Computed values

When the gas-phase reaction Pt(CO)3(PMe3) → Pt(CO)2(PMe3) + CO is calculated with r2SCAN-D4//PBE0-D3(BJ) (remark: not checked against measurements), the BDE_298 is 89.3 kJ mol⁻¹. We ran CCSD(T)//PBE0-D3(BJ) on the gas-phase reaction Nb(nPr)Cl4 → NbCl4 + nPr (remark: not checked against measurements) and found that its BDE_298 is 165.4 kJ mol⁻¹. We ran PBE0-D3(BJ) on the gas-phase reaction HfF3(OH) → HfF2(OH) + F (remark: not checked against measurements) and found that its BDE_298 is 649.0 kJ mol⁻¹ and its entropy change of the reaction at 298 K and 1 bar is 144 J/(mol K). We ran ωB97M-V//PBE0-D3(BJ) on the gas-phase reaction SiEt → Si + Et and found that its BDE_298 is 279.1 kJ mol⁻¹, its reaction Gibbs free energy at 298 K and 1 bar is 239 kJ mol⁻¹, its reaction Gibbs free energy at 500 K and 1 bar is 212 kJ mol⁻¹ and its reaction Gibbs free energy at 700 K and 1 bar is 185 kJ mol⁻¹. We ran PBE0-D3(BJ) on the gas-phase reaction GaEt3(PH3) → GaEt3 + PH3 (remark: this method missed its lab check) and found that its BDE_298 is 38.1 kJ mol⁻¹ and its entropy change of the reaction at 298 K and 1 bar is 134 J/(mol K). When the gas-phase reaction Ti(MeCp)(OiPr)3 → Ti(MeCp)(OiPr)2 + OiPr is calculated with PBE0-D3(BJ) (remark: not checked against measurements), the BDE_298 is 346.4 kJ mol⁻¹ and the entropy change of the reaction at 298 K and 1 bar is 194 J/(mol K). When the gas-phase reaction GeMeCl3 → GeCl3 + Me is calculated with ωB97M-V//PBE0-D3(BJ), the BDE_298 is 328.4 kJ mol⁻¹, the reaction Gibbs free energy at 298 K and 1 bar is 280 kJ mol⁻¹, the reaction Gibbs free energy at 500 K and 1 bar is 247 kJ mol⁻¹ and the reaction Gibbs free energy at 700 K and 1 bar is 214 kJ mol⁻¹. When the gas-phase reaction CoCp(CO)(OH2) → CoCp(CO) + H2O is calculated with ωB97M-V//PBE0-D3(BJ) (remark: this method missed its lab check; a ground state's spin is unsure), the BDE_298 is 29.3 kJ mol⁻¹, the reaction Gibbs free energy at 298 K and 1 bar is -5 kJ mol⁻¹, the reaction Gibbs free energy at 500 K and 1 bar is -29 kJ mol⁻¹ and the reaction Gibbs free energy at 700 K and 1 bar is -52 kJ mol⁻¹.